According to PET-OMAD-S (machine-learned potential), the Ge_In defect (site 3 of 3) in La3In5 [Cmcm] (1/20 substitution) has a substitutional energy of -0.67 eV. According to GGA-PBEsol, the Hg_Al defect (site 6 of 6) in ordered AlP0.875As0.125 [Amm2] (1/16 substitution) has a substitutional energy of 2.18 eV. According to WC, the C_Ge defect (site 3 of 7) in Ge7S3SeTe3 [P1] (1/14 substitution) (remark: doubtful: it includes the strain energy of another functional's geometry) has a substitutional energy of 4.14 eV. At the SG4 level, Sn substituting for Ga (16-fold site) in Y7Ga3N2 [P2/m] (1 in 6) (remark: doubtful: it includes the strain energy of another functional's geometry) shows a substitutional energy of -0.83 eV. According to r²SCAN, Ta substituting for Mo (site 3 of 3) in Nb6Mo5Ge [C2/m] (1 in 10) has a substitutional energy of 0.26 eV. According to GGA-PBEsol, the Ga_Si defect (6-fold site) in SrAu3Si2 [P-1] (1/8 substitution) has a substitutional energy of -0.22 eV. According to vdW-DF3-opt2, Se substituting for S (next to 6 Y) in SrY2S3 [P-3m1] (1 in 12) (remark: doubtful: it includes the strain energy of another functional's geometry) has a substitutional energy of 0.74 eV. According to GGA-PBEsol, Ba substituting for Cs in Cs2NaFeBr6 [I4/mmm] (1 in 6) (remark: not the ground state) has a substitutional energy of -2.22 eV. At the GGA-PBEsol level, the Ag_Cu defect in CuInSi2O6 [R3] (1/4 substitution) shows a substitutional energy of 0.72 eV. At the HSE level, the I_S defect (5-fold site) in SrCuInS3 [Cmcm] (1/18 substitution) (remark: doubtful: it includes the strain energy of another functional's geometry) shows a substitutional energy of 1.20 eV. According to r²SCAN, Fe substituting for Cu in NbWMoCu [F-43m] (1 in 8) has a substitutional energy of -0.67 eV. According to GGA-PBEsol, the O_S defect (2-fold site) in PdGeS2Se [C2/m] (1/12 substitution) (remark: doubtful: it includes the strain energy of another functional's geometry) has a substitutional energy of -1.40 eV. According to HSE, Nb substituting for Si in La2SiO5 [P21/c] (1 in 4) has a substitutional energy of 2.67 eV. At the HSE level, Eu substituting for Ca in Ca2RuZn3 [R-3m] (1 in 8) shows a substitutional energy of 0.25 eV. According to GGA-PBEsol, the P_O defect (next to 4 In) in ordered In1.5Al0.5O3 [P-6m2] (1/18 substitution) has a substitutional energy of 4.96 eV. According to TM, Sb substituting for Ta (next to 6 N) in Ta2Nb4CN5 [Pmm2] (1 in 8) (remark: doubtful: it includes the strain energy of another functional's geometry) has a substitutional energy of 5.15 eV.